{"compound": "Sn₅Ge₂Si₃", "space_group": "Imm2, #44", "system": "-0.8% (100) biaxial strain", "method": "GFN1-xTB (tight binding)", "energy relative to the unstrained cell [meV/atom]": 0.832, "mean in-plane stress, positive in tension [GPa]": -0.446}